1. LaYO$_3$(11$\bar{2}$0) surface (space group P3m1, No. 156), 3.8 Å film: PW91 (remark: doubtful: it includes the strain energy of another functional's geometry) surface energy 1.02 J/m2
2. PbSi$_5$Ge$_6$ (space group Cm, No. 8): PET-MAD-S 1.6 (machine-learned potential) formation energy 0.09 eV/atom
3. Ga$_3$Al$_2$InSb$_6$ (space group Cm, No. 8): r²SCAN mean distance from In to its 5 nearest neighbours 3.059 Å
4. beta-FeB (space group Pnma): GGA-PBEsol formation energy -0.43 eV/atom [measured: formation enthalpy -71.1 kJ/mol (orthorhombic, 298.15 K)]
5. GeSi$_3$(11$\bar{2}$0) surface (space group P3m1, No. 156), 3.8 Å film, hydrogen-capped: DFT-LDA distance between the film's outermost nuclei other than H 1.937 Å, shortest distance between two atoms other than H 2.326 Å
6. HfZr$_2$N$_3$(110) surface (space group I4/mmm, No. 139), 6.8 Å film: GGA-PBEsol work function 2.24 eV
7. TiTaSiGe (space group Pmmn, No. 59): GGA-PBE density of states within about 0.4 eV of the Fermi level 0.495 states/eV per atom
8. Mo2ReS3Se3 (space group Cm), sheet, 1 layer: rev-vdW-DF2 (remark: doubtful) work function 4.29 eV
9. InGaAlSb$_3$ (space group P3m1, No. 156), neutral indium antisite on the aluminum site (InAl), 24-atom cell, from the pure elements: SevenNet-0 (machine-learned potential) formation energy 0.15 eV
10. Sc2TaNbO8 (space group Cm): RPBE electron effective mass 1.08 m_e
11. 6H-CdI2 (space group P-3m1), sheet, 2 layers: PBE+D3(BJ) mean distance to the nearest neighbour 3.000 Å, height between the outermost atoms 10.32 Å, mean spacing of the layers 6.847 Å
12. m-LaNbO$_4$(010) surface, 17.1 Å film: HSE06@PBE ionization potential 8.07 eV